When the gas-phase dissociative ionization e⁻ + InMe(SMe) → In(SMe) + CH3⁺ + 2 e⁻ is calculated with PBE0-D3(BJ)//ωB97X-D3(BJ) (remark: not checked against measurements), the thermochemical threshold at 0 K is 10.90 eV.

We ran r²SCAN-D4//ωB97X-D3(BJ) on the gas-phase dissociative ionization e⁻ + SiFBrI2 → SiFBrI⁺ + I + 2 e⁻ (remark: not checked against measurements) and found that its thermochemical threshold at 0 K is 10.77 eV.

When the gas-phase dissociative ionization e⁻ + AlCpCl → AlCp + Cl⁺ + 2 e⁻ is calculated with ωB97M-V//ωB97X-D3(BJ) (remark: not checked against measurements), the thermochemical threshold at 0 K is 15.64 eV.

When the gas-phase dissociative ionization e⁻ + InMe2(acac) → InMe(acac)⁺ + CH3 + 2 e⁻ (acac: acetylacetonato) is calculated with ωB97M-V//ωB97X-D3(BJ) (remark: not checked against measurements), the thermochemical threshold at 0 K is 8.60 eV.

We ran B2GP-PLYP-D3(BJ)//ωB97X-D3(BJ) on the gas-phase dissociative ionization e⁻ + IrCp(OH2) → IrCp⁺ + H2O + 2 e⁻ (remark: not checked against measurements; a ground state's spin is unsure) and found that its thermochemical threshold at 0 K is 7.26 eV.

We ran ωB97M-V//ωB97X-D3(BJ) on the gas-phase dissociative electron attachment e⁻ + Ru(CO)3(NMe3) → Ru(CO)3⁻ + NMe3 (remark: not checked against measurements) and found that its thermochemical threshold at 0 K is -0.06 eV.

When the gas-phase dissociative ionization e⁻ + RhMeCl → RhMe + Cl⁺ + 2 e⁻ is calculated with r²SCAN-D4//ωB97X-D3(BJ) (remark: not checked against measurements; a ground state's spin is unsure), the thermochemical threshold at 0 K is 16.49 eV.

When the gas-phase dissociative ionization e⁻ + LaCl2(NMe2) → LaCl(NMe2)⁺ + Cl + 2 e⁻ is calculated with ωB97M-V//ωB97X-D3(BJ) (remark: not checked against measurements), the thermochemical threshold at 0 K is 10.52 eV.

When the gas-phase dissociative ionization e⁻ + tBuNHNH2 → (CH3)3CNNH2⁺ + H + 2 e⁻ (parent molecule: tert-butylhydrazine) is calculated with PBE0-D3(BJ)//ωB97X-D3(BJ), the thermochemical threshold at 0 K is 9.80 eV.

When dissociative electron ionisation of an isolated BClI₂ molecule giving neutral BClI, I⁺ and 2 outgoing electrons is calculated with CCSD(T)//ωB97X-D3(BJ) (remark: not checked against measurements), the thermochemical threshold at 0 K is 13.56 eV.

When the gas-phase dissociative ionization e⁻ + SnMe2(NMe2) → SnMe2⁺ + NMe2 + 2 e⁻ is calculated with ωB97M-V//ωB97X-D3(BJ) (remark: not checked against measurements), the thermochemical threshold at 0 K is 9.20 eV.

We ran PBE0-D3(BJ)//ωB97X-D3(BJ) on the gas-phase dissociative electron attachment e⁻ + SiCl2(OH)2 → SiCl(OH)2⁻ + Cl (remark: not checked against measurements) and found that its thermochemical threshold at 0 K is 2.92 eV.